## BaNb<sub>2</sub>O<sub>3</sub>(PO<sub>4</sub>)<sub>2</sub> (R-3m, no. 166)
r2SCAN shifted to the HSE06 gap results
n<sub>∞</sub>: 1.89
high-frequency dielectric constant: 3.58
589 nm refractive index: 1.95
long-wavelength birefringence: 0.029
birefringence value (Δn) at λ = 589 nm: 0.050
Abbe value: 20

## AlPSe (P2<sub>1</sub>/m, no. 11)
r2SCAN+rVV10 results
in-plane electron mass: 0.22 m₀
n-type DOS effective mass: 1.0 m₀
N<sub>C</sub> (300 K): 2.6e+19 cm⁻³
energy separation to the next conduction band: 1.30 eV
hole mass: 1.1 m₀
intralayer hole effective mass: 0.87 m₀

## SnOF2 (P21), 119Sn Mössbauer spectrum
r²SCAN results
average Mössbauer isomer shift (IS) referenced to CaSnO<sub>3</sub> or SnO<sub>2</sub>: -0.01 mm/s

## Y<sub>2</sub>PtSi<sub>2</sub> (P4/mbm, no. 127)
r²SCAN results
interband ε<sub>2</sub> averaged over 800–2500 nm: 16

## CmHBr2 (P63/mmc)
r2SCAN+rVV10 results
energy above the convex hull: 0.0 meV/atom
crystal binding energy relative to isolated atoms: 4.02 eV atom⁻¹
calculated density: 7.31 g/cm3
total magnetic moment: 0.00 μB per formula unit
E<sub>form</sub> (SOC): -1.645 eV atom⁻¹

## LaY<sub>3</sub> (Cmmm, no. 65)
r²SCAN results
B<sub>0</sub>: 29 GPa

## Rb<sub>2</sub>GeS<sub>3</sub> (C2/m, no. 12)
r²SCAN results
bandgap (r2SCAN, SOC not included): 2.66 eV

## Ba<sub>2</sub>ScRhO<sub>6</sub> (Fm-3m, no. 225)
r²SCAN results
2p-projected electron count per O site in the occupied bands: 5.0
occupied O 2p band center relative to the Fermi level: -2.76 eV